Calculated properties

r2SCAN+rVV10 run on one NO molecule on free-standing graphene with a six-atom hole (one ring) whose 6 rim atoms are replaced by O, at the transition state for passing through finished: distance of its centre of mass from the sheet's mid-plane = 0.59 Å, lateral distance of its centre of mass from the defect's centre = 0.00 Å, angle between the line from the molecule's N to its O and the normal that points away from the sheet = 0 degrees, Bader charge of the molecule = -0.01 e, shortest distance from the molecule's N to the sheet's O = 2.83 Å, N-O bond length in the molecule = 1.159 Å